* gas-phase addition MoO2(acac)2 + SiH2Cl2 → MoO(SiH2ClO)(acac)2Cl, acac: acetylacetonate: transition-state theory with Eckart tunneling on PBE0-D3(BJ)//ωB97X-D3(BJ) (remark: not checked against measurements; part of the path wasn't followed, so the barrier may be higher; may be far slower at low pressure) log10 of the high-pressure-limit rate constant (cm³ molecule⁻¹ s⁻¹) at 100 °C -23.3, log10 of the high-pressure-limit rate constant (cm³ molecule⁻¹ s⁻¹) at 200 °C -21.8, log10 of the high-pressure-limit rate constant (cm³ molecule⁻¹ s⁻¹) at 300 °C -20.8, log10 of the high-pressure-limit rate constant (cm³ molecule⁻¹ s⁻¹) at 400 °C -20.1
* protolysis of Pt(MeCp)Me3 with CH3CH2OH in the gas phase, yielding Pt(CH3CH2O)(CH3)3 + MeCpH, MeCpH: 1-methylcyclopentadiene: transition-state theory with Eckart tunneling on r2SCAN-D4//ωB97X-D3(BJ) (remark: the same calculation in ωB97M-V missed its lab check on rates) log10 of the high-pressure-limit rate constant (cm³ molecule⁻¹ s⁻¹) at 100 °C -25.9, log10 of the high-pressure-limit rate constant (cm³ molecule⁻¹ s⁻¹) at 200 °C -22.3, log10 of the high-pressure-limit rate constant (cm³ molecule⁻¹ s⁻¹) at 300 °C -20.8, log10 of the high-pressure-limit rate constant (cm³ molecule⁻¹ s⁻¹) at 400 °C -19.9
* gas-phase ligand exchange Ni(CH2CHCH2)Cp + SiF4 → NiCpF + SiF3CH2CHCH2: transition-state theory with Eckart tunneling on r2SCAN-D4//ωB97X-D3(BJ) (remark: not checked against measurements; needs a change of spin, so may be far slower; another path, which needs no crossing of spins, may set the rate) log10(k∞/cm³ molecule⁻¹ s⁻¹) at 100 °C on the triplet surface -31.2, log10(k∞/cm³ molecule⁻¹ s⁻¹) at 200 °C on the triplet surface -27.5, log10(k∞/cm³ molecule⁻¹ s⁻¹) at 300 °C on the triplet surface -25.1, log10(k∞/cm³ molecule⁻¹ s⁻¹) at 400 °C on the triplet surface -23.3
* gas-phase reaction MoOF4 + H2O2 → MoO(OOH)F3 + HF: transition-state theory with Eckart tunneling on PBE0-D3(BJ)//ωB97X-D3(BJ) (remark: the same calculation in ωB97M-V missed its lab check on rates) log10 of the high-pressure-limit rate constant (cm³ molecule⁻¹ s⁻¹) at 100 °C -18.8, log10 of the high-pressure-limit rate constant (cm³ molecule⁻¹ s⁻¹) at 200 °C -17.8, log10 of the high-pressure-limit rate constant (cm³ molecule⁻¹ s⁻¹) at 300 °C -17.0, log10 of the high-pressure-limit rate constant (cm³ molecule⁻¹ s⁻¹) at 400 °C -16.5
* gas-phase reaction Ta(CH3O)(CH3)3Cl + CH3OH → Ta(CH3O)2(CH3)3 + HCl: transition-state theory with Eckart tunneling on ωB97M-V//ωB97X-D3(BJ) (remark: this method missed its lab check on rates) log10 of the high-pressure-limit rate constant (cm³ molecule⁻¹ s⁻¹) at 100 °C -17.0, log10 of the high-pressure-limit rate constant (cm³ molecule⁻¹ s⁻¹) at 200 °C -16.5, log10 of the high-pressure-limit rate constant (cm³ molecule⁻¹ s⁻¹) at 300 °C -16.1, log10 of the high-pressure-limit rate constant (cm³ molecule⁻¹ s⁻¹) at 400 °C -15.8
* gas-phase addition MoO2(acac)2 + Si2H6 → MoO(SiH3O)(SiH3)(acac)2, acac: acetylacetonate: transition-state theory with Eckart tunneling on r2SCAN-D4//ωB97X-D3(BJ) (remark: not checked against measurements; a lower saddle may exist; may be far slower at low pressure) log10 of the high-pressure-limit rate constant (cm³ molecule⁻¹ s⁻¹) at 100 °C -37.2, log10 of the high-pressure-limit rate constant (cm³ molecule⁻¹ s⁻¹) at 200 °C -32.7, log10 of the high-pressure-limit rate constant (cm³ molecule⁻¹ s⁻¹) at 300 °C -29.8, log10 of the high-pressure-limit rate constant (cm³ molecule⁻¹ s⁻¹) at 400 °C -27.7
* gas-phase protolysis Pt(CH3O)(MeCp)(CH3)2 + CH3OH → Pt(CH3O)2(MeCp)(CH3) + CH4: transition-state theory with Eckart tunneling on PBE0-D3(BJ)//ωB97X-D3(BJ) (remark: the same calculation in ωB97M-V missed its lab check on rates; part of the path wasn't followed, so the barrier may be higher) log10 of the high-pressure-limit rate constant (cm³ molecule⁻¹ s⁻¹) at 100 °C -35.3, log10 of the high-pressure-limit rate constant (cm³ molecule⁻¹ s⁻¹) at 200 °C -31.0, log10 of the high-pressure-limit rate constant (cm³ molecule⁻¹ s⁻¹) at 300 °C -28.1, log10 of the high-pressure-limit rate constant (cm³ molecule⁻¹ s⁻¹) at 400 °C -26.0
* the gas-phase protolysis Sn(CH3O)2Cl2 + CH3OH → Sn(CH3O)3Cl + HCl: transition-state theory with Eckart tunneling on r2SCAN-D4//ωB97X-D3(BJ) (remark: the same calculation in ωB97M-V missed its lab check on rates) log10 of the high-pressure-limit rate constant (cm³ molecule⁻¹ s⁻¹) at 100 °C -18.9, log10 of the high-pressure-limit rate constant (cm³ molecule⁻¹ s⁻¹) at 200 °C -17.9, log10 of the high-pressure-limit rate constant (cm³ molecule⁻¹ s⁻¹) at 300 °C -17.3, log10 of the high-pressure-limit rate constant (cm³ molecule⁻¹ s⁻¹) at 400 °C -16.8
* gas-phase reaction Ta(CH3)3Cl2 + HI → Ta(CH3)3ClI + HCl: transition-state theory with Eckart tunneling on CCSD(T)//ωB97X-D3(BJ) (remark: the same calculation in ωB97M-V missed its lab check on rates; its basis overbinds saddles with such heavy atoms, so the barrier is probably too low) log10 of the high-pressure-limit rate constant (cm³ molecule⁻¹ s⁻¹) at 100 °C -22.3, log10 of the high-pressure-limit rate constant (cm³ molecule⁻¹ s⁻¹) at 200 °C -20.4, log10 of the high-pressure-limit rate constant (cm³ molecule⁻¹ s⁻¹) at 300 °C -19.1, log10 of the high-pressure-limit rate constant (cm³ molecule⁻¹ s⁻¹) at 400 °C -18.2
* gas-phase oxygen transfer Cu(acac) + N2O → CuO(acac) + N2, acac: acetylacetonate: transition-state theory with Eckart tunneling on ωB97M-V//ωB97X-D3(BJ) (remark: this method missed its lab check on rates; needs a change of spin, so may be far slower; a path in another spin may be far faster; a far lower saddle may exist) log10(k∞/cm³ molecule⁻¹ s⁻¹) at 100 °C on the triplet surface -32.0, log10(k∞/cm³ molecule⁻¹ s⁻¹) at 200 °C on the triplet surface -28.0, log10(k∞/cm³ molecule⁻¹ s⁻¹) at 300 °C on the triplet surface -25.4, log10(k∞/cm³ molecule⁻¹ s⁻¹) at 400 °C on the triplet surface -23.6
* gas-phase insertion WH2Cp2 + SiF2 → WH(SiHF2)Cp2: transition-state theory with Eckart tunneling on PW6B95-D3(BJ)//ωB97X-D3(BJ) (remark: the same calculation in ωB97M-V missed its lab check on rates; may be far slower at low pressure) log10 of the high-pressure-limit rate constant (cm³ molecule⁻¹ s⁻¹) at 100 °C -26.2, log10 of the high-pressure-limit rate constant (cm³ molecule⁻¹ s⁻¹) at 200 °C -23.8, log10 of the high-pressure-limit rate constant (cm³ molecule⁻¹ s⁻¹) at 300 °C -22.2, log10 of the high-pressure-limit rate constant (cm³ molecule⁻¹ s⁻¹) at 400 °C -21.1
* gas-phase ligand-exchange reaction B(CH2CH3)2(CH3) + Zn(C2H5)2 → B(CH2CH3)3 + Zn(C2H5)(CH3): transition-state theory with Eckart tunneling on PW6B95-D3(BJ)//ωB97X-D3(BJ) (remark: not checked against measurements) log10 of the high-pressure-limit rate constant (cm³ molecule⁻¹ s⁻¹) at 100 °C -19.2, log10 of the high-pressure-limit rate constant (cm³ molecule⁻¹ s⁻¹) at 200 °C -18.6, log10 of the high-pressure-limit rate constant (cm³ molecule⁻¹ s⁻¹) at 300 °C -18.3, log10 of the high-pressure-limit rate constant (cm³ molecule⁻¹ s⁻¹) at 400 °C -18.0
* ligand-exchange channel of the gas-phase MoBr4 + SiH3N(CH3)2 reaction leading to Mo(N(CH3)2)Br3 + SiH3Br: transition-state theory with Eckart tunneling on PBE0-D3(BJ)//ωB97X-D3(BJ) (remark: not checked against measurements; a lower saddle may exist; overstated, as the saddle lies below the reactants) log10 of the high-pressure-limit rate constant (cm³ molecule⁻¹ s⁻¹) at 100 °C -15.9, log10 of the high-pressure-limit rate constant (cm³ molecule⁻¹ s⁻¹) at 200 °C -15.8, log10 of the high-pressure-limit rate constant (cm³ molecule⁻¹ s⁻¹) at 300 °C -15.7, log10 of the high-pressure-limit rate constant (cm³ molecule⁻¹ s⁻¹) at 400 °C -15.6
* gas-phase ligand-exchange reaction WO2Cl2 + SiH2Cl2 → WH(O)2Cl + SiHCl3: transition-state theory with Eckart tunneling on r2SCAN-D4//ωB97X-D3(BJ) (remark: not checked against measurements) log10 of the high-pressure-limit rate constant (cm³ molecule⁻¹ s⁻¹) at 100 °C -29.2, log10 of the high-pressure-limit rate constant (cm³ molecule⁻¹ s⁻¹) at 200 °C -26.3, log10 of the high-pressure-limit rate constant (cm³ molecule⁻¹ s⁻¹) at 300 °C -24.3, log10 of the high-pressure-limit rate constant (cm³ molecule⁻¹ s⁻¹) at 400 °C -22.9
* the gas-phase abstraction WH2Cp2 + O → WHCp2 + OH: transition-state theory with Eckart tunneling on PW6B95-D3(BJ)//ωB97X-D3(BJ) (remark: not checked against measurements; in ωB97M-V at 300 °C it's limited by collisions, so only an upper bound; the pair may lose H2 instead; overstated, as the saddle lies below the reactants; the pair may be trapped as a complex; strong spin-orbit coupling is left out) log10 of the high-pressure-limit rate constant (cm³ molecule⁻¹ s⁻¹) at 100 °C -9.2, log10 of the high-pressure-limit rate constant (cm³ molecule⁻¹ s⁻¹) at 200 °C -9.2, log10 of the high-pressure-limit rate constant (cm³ molecule⁻¹ s⁻¹) at 300 °C -9.2, log10 of the high-pressure-limit rate constant (cm³ molecule⁻¹ s⁻¹) at 400 °C -9.1
* gas-phase oxidative addition NbCp(CO)3 + CH4 → NbH(CH3)Cp(CO)3: transition-state theory with Eckart tunneling on PBE0-D3(BJ)//ωB97X-D3(BJ) (remark: the same calculation in ωB97M-V missed its lab check on rates; part of the path wasn't followed, so the barrier may be higher; may be far slower at low pressure) log10 of the high-pressure-limit rate constant (cm³ molecule⁻¹ s⁻¹) at 100 °C -20.6, log10 of the high-pressure-limit rate constant (cm³ molecule⁻¹ s⁻¹) at 200 °C -19.0, log10 of the high-pressure-limit rate constant (cm³ molecule⁻¹ s⁻¹) at 300 °C -17.8, log10 of the high-pressure-limit rate constant (cm³ molecule⁻¹ s⁻¹) at 400 °C -17.0
* gas-phase reaction Ir[MeC(NMe)2](CO)2 + H → Ir(CH3NC(CH3)NCH2)(CO)2 + H2, Me-amd: N,N'-dimethylacetamidinate: transition-state theory with Eckart tunneling on PBE0-D3(BJ)//ωB97X-D3(BJ) (remark: not checked against measurements) log10 of the high-pressure-limit rate constant (cm³ molecule⁻¹ s⁻¹) at 100 °C -11.0, log10 of the high-pressure-limit rate constant (cm³ molecule⁻¹ s⁻¹) at 200 °C -10.9, log10 of the high-pressure-limit rate constant (cm³ molecule⁻¹ s⁻¹) at 300 °C -10.8, log10 of the high-pressure-limit rate constant (cm³ molecule⁻¹ s⁻¹) at 400 °C -10.7
* vapor-phase GeH2 insertion into a bond of AlCl3 producing Al(GeH2Cl)Cl2: transition-state theory with Eckart tunneling on PBE0-D3(BJ)//ωB97X-D3(BJ) (remark: the same calculation in ωB97M-V missed its lab check on rates; in ωB97M-V at 300 °C it's limited by collisions, so only an upper bound; overstated, as the saddle lies below the reactants; may be far slower at low pressure) log10 of the high-pressure-limit rate constant (cm³ molecule⁻¹ s⁻¹) at 100 °C -9.5, log10 of the high-pressure-limit rate constant (cm³ molecule⁻¹ s⁻¹) at 200 °C -9.4, log10 of the high-pressure-limit rate constant (cm³ molecule⁻¹ s⁻¹) at 300 °C -9.4, log10 of the high-pressure-limit rate constant (cm³ molecule⁻¹ s⁻¹) at 400 °C -9.4
* the gas-phase oxidative addition IrCl3 + Si2H6 → Ir(SiH3)2Cl3: transition-state theory with Eckart tunneling on PW6B95-D3(BJ)//ωB97X-D3(BJ) (remark: the same calculation in ωB97M-V missed its lab check on rates; in ωB97M-V at 300 °C it's limited by collisions, so only an upper bound; needs a change of spin, so may be far slower; overstated, as the saddle lies below the reactants; may be far slower at low pressure; strong spin-orbit coupling is left out) log10(k∞/cm³ molecule⁻¹ s⁻¹) at 100 °C on the triplet surface -9.5, log10(k∞/cm³ molecule⁻¹ s⁻¹) at 200 °C on the triplet surface -9.5, log10(k∞/cm³ molecule⁻¹ s⁻¹) at 300 °C on the triplet surface -9.4, log10(k∞/cm³ molecule⁻¹ s⁻¹) at 400 °C on the triplet surface -9.4
* gas-phase abstraction Rh(MeCp)(chd) + CH3 → Rh(cyclo[CH2CHCHCHCHCH])(MeCp) + CH4, chd: 1,3-cyclohexadiene: transition-state theory with Eckart tunneling on PBE0-D3(BJ)//ωB97X-D3(BJ) (remark: not checked against measurements) log10 of the high-pressure-limit rate constant (cm³ molecule⁻¹ s⁻¹) at 100 °C -15.0, log10 of the high-pressure-limit rate constant (cm³ molecule⁻¹ s⁻¹) at 200 °C -14.6, log10 of the high-pressure-limit rate constant (cm³ molecule⁻¹ s⁻¹) at 300 °C -14.4, log10 of the high-pressure-limit rate constant (cm³ molecule⁻¹ s⁻¹) at 400 °C -14.2
* gas-phase reaction Al(C2H5)2(CH3O) + CH3OH → Al(C2H5)(CH3O)2 + C2H6: transition-state theory with Eckart tunneling on PW6B95-D3(BJ)//ωB97X-D3(BJ) (remark: the same calculation in ωB97M-V missed its lab check on rates; overstated, as the saddle lies below the reactants) log10 of the high-pressure-limit rate constant (cm³ molecule⁻¹ s⁻¹) at 100 °C -13.0, log10 of the high-pressure-limit rate constant (cm³ molecule⁻¹ s⁻¹) at 200 °C -13.4, log10 of the high-pressure-limit rate constant (cm³ molecule⁻¹ s⁻¹) at 300 °C -13.6, log10 of the high-pressure-limit rate constant (cm³ molecule⁻¹ s⁻¹) at 400 °C -13.7
* the gas-phase protolysis Al(CH3O)2(CH3) + CH3OH → Al(CH3O)3 + CH4: transition-state theory with Eckart tunneling on CCSD(T)//ωB97X-D3(BJ) (remark: the same calculation in ωB97M-V missed its lab check on rates; overstated, as the saddle lies below the reactants) log10 of the high-pressure-limit rate constant (cm³ molecule⁻¹ s⁻¹) at 100 °C -13.8, log10 of the high-pressure-limit rate constant (cm³ molecule⁻¹ s⁻¹) at 200 °C -13.9, log10 of the high-pressure-limit rate constant (cm³ molecule⁻¹ s⁻¹) at 300 °C -14.0, log10 of the high-pressure-limit rate constant (cm³ molecule⁻¹ s⁻¹) at 400 °C -14.0
* abstraction reaction Ga(C2H5)3 + Cl → Ga(CH3CH)(C2H5)2 + HCl in the gas phase: transition-state theory with Eckart tunneling on PW6B95-D3(BJ)//ωB97X-D3(BJ) (remark: in ωB97M-V at 300 °C it's limited by collisions, so only an upper bound; overstated, as the saddle lies below the reactants; the pair may be trapped as a complex) log10 of the high-pressure-limit rate constant (cm³ molecule⁻¹ s⁻¹) at 100 °C -9.4, log10 of the high-pressure-limit rate constant (cm³ molecule⁻¹ s⁻¹) at 200 °C -9.3, log10 of the high-pressure-limit rate constant (cm³ molecule⁻¹ s⁻¹) at 300 °C -9.3, log10 of the high-pressure-limit rate constant (cm³ molecule⁻¹ s⁻¹) at 400 °C -9.3
* gas-phase abstraction Rh(EtCp)(chd) + H → Rh(cyclo[CH2CHCHCHCHCH])(EtCp) + H2, chd: 1,3-cyclohexadiene: transition-state theory with Eckart tunneling on PW6B95-D3(BJ)//ωB97X-D3(BJ) (remark: not checked against measurements) log10 of the high-pressure-limit rate constant (cm³ molecule⁻¹ s⁻¹) at 100 °C -11.3, log10 of the high-pressure-limit rate constant (cm³ molecule⁻¹ s⁻¹) at 200 °C -11.1, log10 of the high-pressure-limit rate constant (cm³ molecule⁻¹ s⁻¹) at 300 °C -11.0, log10 of the high-pressure-limit rate constant (cm³ molecule⁻¹ s⁻¹) at 400 °C -10.9
* the gas-phase reaction Ru(acac)2(CO) + C6H5OH → RuH(OC6H5)(acac)2(CO), second reactant: a molecular model of a phenolic hydroxyl; surface modeled: an oxidised carbon mask, or a resist; acac: acetylacetonate: transition-state theory with Eckart tunneling on r2SCAN-D4//ωB97X-D3(BJ) (remark: not checked against measurements; in ωB97M-V at 300 °C it's limited by the product's own Gibbs energy, so only an upper bound; a species has a lower, rearranged form; needs a change of spin, so may be far slower; a path in another spin may be far faster; the path may end in a higher isomer of the product; a species is a high-lying triplet, not what would really form) log10 of the singlet-channel high-pressure limiting rate coefficient in cm³ molecule⁻¹ s⁻¹ at 100 °C -35.1, log10 of the singlet-channel high-pressure limiting rate coefficient in cm³ molecule⁻¹ s⁻¹ at 200 °C -30.6, log10 of the singlet-channel high-pressure limiting rate coefficient in cm³ molecule⁻¹ s⁻¹ at 300 °C -27.7, log10 of the singlet-channel high-pressure limiting rate coefficient in cm³ molecule⁻¹ s⁻¹ at 400 °C -25.6
* abstraction In(CH3)3(g) + CF3(g) → In(CH2)(CH3)2(g) + CHF3(g): transition-state theory with Eckart tunneling on ωB97M-V//ωB97X-D3(BJ) log10 of the high-pressure-limit rate constant (cm³ molecule⁻¹ s⁻¹) at 100 °C -18.1, log10 of the high-pressure-limit rate constant (cm³ molecule⁻¹ s⁻¹) at 200 °C -17.5, log10 of the high-pressure-limit rate constant (cm³ molecule⁻¹ s⁻¹) at 300 °C -17.0, log10 of the high-pressure-limit rate constant (cm³ molecule⁻¹ s⁻¹) at 400 °C -16.6
* gas-phase protolysis TaH3Cp2 + CH3SH → TaH3(CH3S)Cp + CpH: transition-state theory with Eckart tunneling on PW6B95-D3(BJ)//ωB97X-D3(BJ) (remark: the same calculation in ωB97M-V missed its lab check on rates; part of the path wasn't followed, so the barrier may be higher) log10 of the high-pressure-limit rate constant (cm³ molecule⁻¹ s⁻¹) at 100 °C -37.8, log10 of the high-pressure-limit rate constant (cm³ molecule⁻¹ s⁻¹) at 200 °C -32.9, log10 of the high-pressure-limit rate constant (cm³ molecule⁻¹ s⁻¹) at 300 °C -29.6, log10 of the high-pressure-limit rate constant (cm³ molecule⁻¹ s⁻¹) at 400 °C -27.2
* the gas-phase protolysis CrO2Cl2 + N2H4 → CrO2(NH2NH)Cl + HCl: transition-state theory with Eckart tunneling on PW6B95-D3(BJ)//ωB97X-D3(BJ) (remark: the same calculation in ωB97M-V missed its lab check on rates) log10 of the high-pressure-limit rate constant (cm³ molecule⁻¹ s⁻¹) at 100 °C -18.0, log10 of the high-pressure-limit rate constant (cm³ molecule⁻¹ s⁻¹) at 200 °C -17.4, log10 of the high-pressure-limit rate constant (cm³ molecule⁻¹ s⁻¹) at 300 °C -17.0, log10 of the high-pressure-limit rate constant (cm³ molecule⁻¹ s⁻¹) at 400 °C -16.6
* gas-phase ligand exchange Ti(CH3)2Cp2 + Zn(C2H5)2 → Ti(C2H5)(CH3)Cp2 + Zn(C2H5)(CH3): transition-state theory with Eckart tunneling on PW6B95-D3(BJ)//ωB97X-D3(BJ) (remark: not checked against measurements) log10 of the high-pressure-limit rate constant (cm³ molecule⁻¹ s⁻¹) at 100 °C -27.6, log10 of the high-pressure-limit rate constant (cm³ molecule⁻¹ s⁻¹) at 200 °C -25.4, log10 of the high-pressure-limit rate constant (cm³ molecule⁻¹ s⁻¹) at 300 °C -23.9, log10 of the high-pressure-limit rate constant (cm³ molecule⁻¹ s⁻¹) at 400 °C -22.9
* gas-phase reaction WOF4 + CH3CH2OH → WO(CH3CH2O)F3 + HF: transition-state theory with Eckart tunneling on ωB97M-V//ωB97X-D3(BJ) (remark: this method missed its lab check on rates; overstated, as the saddle lies below the reactants) log10 of the high-pressure-limit rate constant (cm³ molecule⁻¹ s⁻¹) at 100 °C -14.1, log10 of the high-pressure-limit rate constant (cm³ molecule⁻¹ s⁻¹) at 200 °C -14.2, log10 of the high-pressure-limit rate constant (cm³ molecule⁻¹ s⁻¹) at 300 °C -14.3, log10 of the high-pressure-limit rate constant (cm³ molecule⁻¹ s⁻¹) at 400 °C -14.3
* the gas-phase protolysis SiH2ClOH + H2O → SiH2(OH)2 + HCl: transition-state theory with Eckart tunneling on CCSD(T)//ωB97X-D3(BJ) (remark: the same calculation in ωB97M-V missed its lab check on rates) log10 of the high-pressure-limit rate constant (cm³ molecule⁻¹ s⁻¹) at 100 °C -24.5, log10 of the high-pressure-limit rate constant (cm³ molecule⁻¹ s⁻¹) at 200 °C -22.3, log10 of the high-pressure-limit rate constant (cm³ molecule⁻¹ s⁻¹) at 300 °C -20.8, log10 of the high-pressure-limit rate constant (cm³ molecule⁻¹ s⁻¹) at 400 °C -19.8
* the gas-phase reaction Hf(CH3O)(MeCp)2(CH3) + B(OH)(OSiH3)2 → Hf(OB(OSiH3)2)(CH3O)(MeCp)2 + CH4, second reactant: a molecular model of boron's hydroxyl; surface modeled: silica: transition-state theory with Eckart tunneling on r2SCAN-D4//ωB97X-D3(BJ) (remark: not checked against measurements; another of the model's groups binds in the highest saddle, which may lie too low) log10 of the high-pressure-limit rate constant (cm³ molecule⁻¹ s⁻¹) at 100 °C -20.0, log10 of the high-pressure-limit rate constant (cm³ molecule⁻¹ s⁻¹) at 200 °C -19.7, log10 of the high-pressure-limit rate constant (cm³ molecule⁻¹ s⁻¹) at 300 °C -19.4, log10 of the high-pressure-limit rate constant (cm³ molecule⁻¹ s⁻¹) at 400 °C -19.2